{"formula": "Cu3Ti-type Cu3Sn", "case": "axes labelled so that a is shorter than b", "xc": "TASK", "remark": "not checked against measurements", "specific Sharvin conductance, (001) plane [×10¹⁵ S/m²]": 0.730, "specific Sharvin conductance, (100) plane [×10¹⁵ S/m²]": 0.742, "specific Sharvin conductance, (010) plane [×10¹⁵ S/m²]": 0.795, "specific Sharvin conductance, (110) plane [×10¹⁵ S/m²]": 0.792, "specific Sharvin conductance, (101) plane [×10¹⁵ S/m²]": 0.779, "specific Sharvin conductance, (011) plane [×10¹⁵ S/m²]": 0.754}
{"formula": "pre-reactive complex in the gas-phase reaction of TiF4 with (CH3)2NNH2 forming Ti(CH3N(CH3)NH)F3 and HF", "case": "multiplicity: singlet", "xc": "r2SCAN-D4//ωB97X-D3(BJ)", "remark": "not checked against measurements", "enthalpy relative to the separated reactants at 298 K [kJ mol⁻¹]": -88.5}